DFT results

We ran r2SCAN meta-GGA on Li_i at the mixed-type threading dislocation (b = a+c) in AlN (P63mc) (Burgers vector b = 1/3⟨11-23⟩, ξ ∥ [0001], glide plane (1-100), most stable core structure found, defect spacing of 10.0 Å along the dislocation line) and found that its nearest-neighbor distance of Li at the dislocation core, charge state 0 is 1.87 angstrom, its Löwdin atomic charge of Li at the dislocation core (defect charge state 0) is 0.80 e, its Hirshfeld moment on the Li atom at the dislocation core (q = 0) is 0.02 μ_B, its distance r from the core center, most stable site, charge state 0 is 4.0 angstrom and its excess Voronoi volume of its most stable site in the clean dislocation core, for charge state 0 is 9.1 %.